Hf2SiGeO8 (space group I-4m2, no. 119) / mBEEF / energy of mixing from HfSiO4 and HfGeO4 in the I41/amd structure 6.693 meV/atom